Simulation summary

At the HSE06@PBE level, Tl2CO3 (P63/mcm) shows a calculated E$_g$^dir of 2.048 eV.